the TiN gate on 1.8 nm HfO2 with a 0.4 nm SiO2 interfacial layer, 3 N in the oxygen plane and 4 Pt in the plane of contact was studied in VASP (PBE), where its threshold voltage equals 0.935 V, its log10 of the gate leakage equals -8.29 A/cm², its channel charge equals 0.000173 10¹²/cm² and its effective work function equals 5.12 eV.
TiC/HfO2(2.1 nm)/SiO2(0.5 nm) (cap plane: 1 Al, O-plane vacancies: 3, contact-plane vacancies: 4, 2nd plane: 2 N + 2 O) was studied in our DFT code (PBE), where its threshold voltage equals 0.0664 V, its log10 of the gate leakage equals -3.01 A/cm², its channel charge equals 11.3 10¹²/cm², its effective work function equals 4.27 eV and its work of separation equals 9.62 J/m².